1. Cu1 O4 Tc1 (P21/c): r²SCAN net magnetic moment μ 0.00 μ_B/atom